Calculated properties

| compound | space group | system | theory | remark | result |
|---|---|---|---|---|---|
| cubic Cs2NaAlF6 | Fm-3m | +2% biaxial strain in the (001) plane | GLLB-SC | - | theoretical minimum direct energy gap 12.55 eV |
| Al1 As3 Ga2 | No. 20 | - | PET-OMat-S (machine-learned potential) | - | ΘD (elastic) 337.7 K |
| Cd2SSe | R3m | - | r²SCAN | - | average volume per atom 27.1 Å³/atom |
| Cu2ZnSiS2Te2 | C2 | -1.5% biaxial strain in the (001) plane | HSE | - | lattice constant a 12.30 Å; unit cell dimension b 5.543 Å; unit cell dimension c 5.672 Å; mass density 5.117 g/cm^3; ⟨dNN⟩ 2.314 Å; minimum first-shell distance around Si 2.160 Å |
| Al2 Ir1 Ru3 Ti2 | No. 123 | - | PET-OMAD-S (machine-learned potential) | without LO-TO splitting | top zone-centre optical mode 407 1/cm |
| Ge1 N8 Si3 Zn4 | No. 1 | - | r²SCAN | without LO-TO splitting | top zone-centre optical mode 919 1/cm |
| Cd1 S1 Se1 Zn1 | No. 8 | - | GGA-PBEsol | - | average volume per atom 23.5 Å³/atom |
| Bi1 Ca2 P2 Sb1 Sr2 Zn2 | No. 8 | - | HSE | - | theoretical electronic band gap 0.74 eV |
| Al2 O8 P1 Sb1 | No. 65 | - | MGGAC | - | electron effective mass m* 0.38 m_0 |
| In3 La2 Zn1 | No. 8 | - | GGA-PBEsol | - | DOS near EF (about ±0.2 eV) 0.770 states/eV per atom; Voigt–Reuss–Hill shear modulus 37.71 GPa; VRH Young's modulus 93.42 GPa; ħω_p (directional average) 2.630 eV; directionally averaged resistivity–mean free path product 19.87 10⁻¹⁶ Ω m²; νH 0.239 |
| Cd3 S3 Se2 Sn2 | No. 160 | at 2 GPa | revPBE0 | - | average volume per atom 22.8 Å³/atom |
| Ge1 O4 Si1 | No. 65 | - | PBEsol+D3 | - | theoretical minimum direct energy gap 3.157 eV |